First-principles data

With DFT-r2SCAN, we obtain for bcc Mo Σ3 (112)[11̄0] symmetric tilt grain boundary containing C solute (one solute atom per 0.73 nm²) (remark: this method missed its lab check) a segregation energy from an interstitial site in bulk Mo (negative if bound) (most stable site) of -1.34 eV.